Calculated properties

CeCoH2Sn (P63/mmc)
functional: r²SCAN
plasma frequency: 2.18 eV
rms Fermi velocity: 1.89 ×10⁵ m/s
resistivity times mean free path: 21.5 ×10⁻¹⁶ Ω m²
lowest plasma frequency: 2.10 eV
highest plasma frequency: 2.35 eV
resistivity times mean free path along best axis: 17.9 ×10⁻¹⁶ Ω m²

YZn3 (Cmcm)
functional: r²SCAN
plasma frequency: 4.30 eV
rms Fermi velocity: 5.23 ×10⁵ m/s
resistivity times mean free path: 14.6 ×10⁻¹⁶ Ω m²
lowest plasma frequency: 3.88 eV
highest plasma frequency: 4.53 eV
resistivity times mean free path along best axis: 13.4 ×10⁻¹⁶ Ω m²

HfRh6Y5 (Immm)
functional: r²SCAN
plasma frequency: 4.47 eV
rms Fermi velocity: 5.13 ×10⁵ m/s
resistivity times mean free path: 14.1 ×10⁻¹⁶ Ω m²
lowest plasma frequency: 4.37 eV
highest plasma frequency: 4.53 eV
resistivity times mean free path along best axis: 14.0 ×10⁻¹⁶ Ω m²

CaEu2MoO6 (P21/c)
functional: r²SCAN
plasma frequency: 0.40 eV
rms Fermi velocity: 0.56 ×10⁵ m/s
resistivity times mean free path: 219 ×10⁻¹⁶ Ω m²
lowest plasma frequency: 0.31 eV
highest plasma frequency: 0.52 eV
resistivity times mean free path along best axis: 133 ×10⁻¹⁶ Ω m²

IrPtZr4 (P4/mcc)
functional: r²SCAN
plasma frequency: 2.52 eV
rms Fermi velocity: 2.17 ×10⁵ m/s
resistivity times mean free path: 18.5 ×10⁻¹⁶ Ω m²
lowest plasma frequency: 2.44 eV
highest plasma frequency: 2.68 eV
resistivity times mean free path along best axis: 17.8 ×10⁻¹⁶ Ω m²

La2Cu2Al3 (C2/m)
functional: r²SCAN
plasma frequency: 3.47 eV
rms Fermi velocity: 4.18 ×10⁵ m/s
resistivity times mean free path: 18.7 ×10⁻¹⁶ Ω m²
lowest plasma frequency: 2.97 eV
highest plasma frequency: 3.74 eV
resistivity times mean free path along best axis: 16.0 ×10⁻¹⁶ Ω m²

Au3Ge4La2Mg (P-4m2)
functional: r²SCAN
plasma frequency: 3.73 eV
rms Fermi velocity: 5.78 ×10⁵ m/s
resistivity times mean free path: 22.7 ×10⁻¹⁶ Ω m²
lowest plasma frequency: 2.45 eV
highest plasma frequency: 4.23 eV
resistivity times mean free path along best axis: 18.2 ×10⁻¹⁶ Ω m²

Y2Ni3GaSi4 (P-4m2)
functional: r²SCAN
plasma frequency: 4.66 eV
rms Fermi velocity: 6.41 ×10⁵ m/s
resistivity times mean free path: 15.3 ×10⁻¹⁶ Ω m²
lowest plasma frequency: 2.73 eV
highest plasma frequency: 5.37 eV
resistivity times mean free path along best axis: 11.7 ×10⁻¹⁶ Ω m²

Ta2TiW8 (C2/m)
functional: r²SCAN
plasma frequency: 5.86 eV
rms Fermi velocity: 6.67 ×10⁵ m/s
resistivity times mean free path: 10.2 ×10⁻¹⁶ Ω m²
lowest plasma frequency: 5.29 eV
highest plasma frequency: 6.41 eV
resistivity times mean free path along best axis: 8.55 ×10⁻¹⁶ Ω m²

Ba2N2Si (Cmce)
functional: r²SCAN
plasma frequency: 0.80 eV
rms Fermi velocity: 2.85 ×10⁵ m/s
resistivity times mean free path: 244 ×10⁻¹⁶ Ω m²
lowest plasma frequency: 0.30 eV
highest plasma frequency: 1.21 eV
resistivity times mean free path along best axis: 116 ×10⁻¹⁶ Ω m²

Ag5La4Sb7 (I-42m)
functional: r2SCAN+rVV10
plasma frequency: 3.35 eV
rms Fermi velocity: 8.87 ×10⁵ m/s
resistivity times mean free path: 43.4 ×10⁻¹⁶ Ω m²
lowest plasma frequency: 0.60 eV
highest plasma frequency: 4.08 eV
resistivity times mean free path along best axis: 29.6 ×10⁻¹⁶ Ω m²

Bi3SZr5 (P63/mcm)
functional: r²SCAN
plasma frequency: 2.74 eV
rms Fermi velocity: 3.81 ×10⁵ m/s
resistivity times mean free path: 26.4 ×10⁻¹⁶ Ω m²
lowest plasma frequency: 2.25 eV
highest plasma frequency: 3.53 eV
resistivity times mean free path along best axis: 16.4 ×10⁻¹⁶ Ω m²

Mo14NbW (P4/mmm)
functional: r²SCAN
plasma frequency: 6.81 eV
rms Fermi velocity: 7.39 ×10⁵ m/s
resistivity times mean free path: 8.69 ×10⁻¹⁶ Ω m²
lowest plasma frequency: 6.79 eV
highest plasma frequency: 6.83 eV
resistivity times mean free path along best axis: 8.67 ×10⁻¹⁶ Ω m²

AsMg4Pd3 (R-3m)
functional: r²SCAN
plasma frequency: 5.46 eV
rms Fermi velocity: 7.63 ×10⁵ m/s
resistivity times mean free path: 13.2 ×10⁻¹⁶ Ω m²
lowest plasma frequency: 5.41 eV
highest plasma frequency: 5.49 eV
resistivity times mean free path along best axis: 12.7 ×10⁻¹⁶ Ω m²

Sc2Pt5Au (Pbam)
functional: r²SCAN
plasma frequency: 3.32 eV
rms Fermi velocity: 4.03 ×10⁵ m/s
resistivity times mean free path: 21.6 ×10⁻¹⁶ Ω m²
lowest plasma frequency: 2.95 eV
highest plasma frequency: 3.76 eV
resistivity times mean free path along best axis: 15.4 ×10⁻¹⁶ Ω m²

Ba6Pt2NBr3 (C2/m)
functional: r2SCAN+rVV10
plasma frequency: 1.08 eV
rms Fermi velocity: 1.86 ×10⁵ m/s
resistivity times mean free path: 83.7 ×10⁻¹⁶ Ω m²
lowest plasma frequency: 0.98 eV
highest plasma frequency: 1.20 eV
resistivity times mean free path along best axis: 68.5 ×10⁻¹⁶ Ω m²

Ca3Mg8Zn3 (Immm)
functional: r²SCAN
plasma frequency: 4.79 eV
rms Fermi velocity: 6.38 ×10⁵ m/s
resistivity times mean free path: 14.4 ×10⁻¹⁶ Ω m²
lowest plasma frequency: 4.19 eV
highest plasma frequency: 5.26 eV
resistivity times mean free path along best axis: 12.2 ×10⁻¹⁶ Ω m²

GdNiSn (Pnma)
functional: r²SCAN
plasma frequency: 2.84 eV
rms Fermi velocity: 3.12 ×10⁵ m/s
resistivity times mean free path: 20.3 ×10⁻¹⁶ Ω m²
lowest plasma frequency: 2.11 eV
highest plasma frequency: 3.75 eV
resistivity times mean free path along best axis: 11.3 ×10⁻¹⁶ Ω m²

Hf2Zn3 (Cmcm)
functional: r²SCAN
plasma frequency: 3.85 eV
rms Fermi velocity: 3.96 ×10⁵ m/s
resistivity times mean free path: 14.2 ×10⁻¹⁶ Ω m²
lowest plasma frequency: 2.27 eV
highest plasma frequency: 4.99 eV
resistivity times mean free path along best axis: 9.62 ×10⁻¹⁶ Ω m²

La3Au2Zn4 (C2/m)
functional: r²SCAN
plasma frequency: 3.97 eV
rms Fermi velocity: 4.36 ×10⁵ m/s
resistivity times mean free path: 15.0 ×10⁻¹⁶ Ω m²
lowest plasma frequency: 3.64 eV
highest plasma frequency: 4.17 eV
resistivity times mean free path along best axis: 14.1 ×10⁻¹⁶ Ω m²

Ba4In3Sn (Pmm2)
functional: r²SCAN
plasma frequency: 1.51 eV
rms Fermi velocity: 2.52 ×10⁵ m/s
resistivity times mean free path: 60.5 ×10⁻¹⁶ Ω m²
lowest plasma frequency: 0.67 eV
highest plasma frequency: 1.81 eV
resistivity times mean free path along best axis: 41.0 ×10⁻¹⁶ Ω m²

Hf3NZr (Cm)
functional: r²SCAN
plasma frequency: 1.44 eV
rms Fermi velocity: 2.39 ×10⁵ m/s
resistivity times mean free path: 62.4 ×10⁻¹⁶ Ω m²
lowest plasma frequency: 1.03 eV
highest plasma frequency: 1.94 eV
resistivity times mean free path along best axis: 37.9 ×10⁻¹⁶ Ω m²

Bi2InLa (P4/mmm)
functional: r2SCAN+rVV10
plasma frequency: 6.63 eV
rms Fermi velocity: 9.69 ×10⁵ m/s
resistivity times mean free path: 11.4 ×10⁻¹⁶ Ω m²
lowest plasma frequency: 5.22 eV
highest plasma frequency: 7.23 eV
resistivity times mean free path along best axis: 9.81 ×10⁻¹⁶ Ω m²

EuGe2Ir (Cmcm)
functional: r²SCAN
plasma frequency: 3.45 eV
rms Fermi velocity: 3.61 ×10⁵ m/s
resistivity times mean free path: 16.4 ×10⁻¹⁶ Ω m²
lowest plasma frequency: 2.55 eV
highest plasma frequency: 4.65 eV
resistivity times mean free path along best axis: 9.57 ×10⁻¹⁶ Ω m²